Al2VO5 (Cmcm) / r²SCAN / net magnetic moment 0.00 μB per atom
Al2TeO6 (Pnma) / DD-r2SCANH with spin-orbit coupling / excess of the least direct gap over the band gap by DD-r2SCANH 0.00 eV
Ba4 O12 Ti1 Zr3 (P4/mmm, no. 123) / derived from a search for surface states (r2SCAN) (remark: may differ on a face or cut of like energy; the crystal distorts in a learned potential) / share of the crystal's semilocal gap that the face keeps 59 %
Ba1 La1 O1 S1 Sn1 Y1 (P4/nmm, no. 129) / r2SCAN+rVV10 / density 5.48 g/cm³ / cohesive energy 5.61 eV/atom / states at Fermi level 0.115 per eV per atom
Al1 Be1 O7 Sm3 (P6_3, no. 173) / r²SCAN / volume 12.7 Å³ per atom
Ga2TeS (Pnnm) / HSE06 / calculated least direct gap 1.39 eV / calculated band gap with spin-orbit coupling 1.31 eV
P2 Si1 Sr1 (I-42d, no. 122) / HSEsol / net magnetic moment 0.00 μB per atom
Mn4Rh6O19 (P-1) / r²SCAN / calculated band gap 0.00 eV
Al1 Ga1 Hf2 (I4_1md, no. 109), (112)-oriented surface / r²SCAN / surface energy 1.81 J/m²
La2LuZr5S11 (Cm) / r²SCAN / density 5.20 g/cm³ / energy above competing phases 46 meV/atom / cohesive energy 5.91 eV/atom / states at Fermi level 0.37 per eV per atom
Au1 C2 Ga2 Ti3 (P6_3/mmc, no. 194), (0001)-oriented surface / r²SCAN / work function 4.26 eV
As1 Ba1 La1 Mg1 O6 (P4_2/mmc, no. 131) / r²SCAN / density 6.54 g/cm³ / cohesive energy 5.51 eV/atom